Au2Pt (Immm) | r2SCAN | room-temperature resistivity 3 μΩ·cm
Hf₃TaCN₃ (Immm) | PBEsol | room-temperature resistivity 16 μΩ·cm
Zr₃MoAu₂ (P4/mmm) | r2SCAN | room-temperature resistivity 58 μΩ·cm
BaCuSiGe2 (I4mm) | r2SCAN | room-temperature resistivity 13 μΩ·cm
TiPd₂Cu (I4/mmm), cell parameters taken from HfPd₂Cu | r2SCAN | room-temperature resistivity 16 μΩ·cm
LiAg₂Al (Fm-3m) | PBEsol | room-temperature resistivity 5 μΩ·cm
Zr3MoSi2 (Fmm2) | PBEsol | room-temperature resistivity 40 μΩ·cm
Mo₂BSi (P6₃/mmc) | PBEsol | room-temperature resistivity 30 μΩ·cm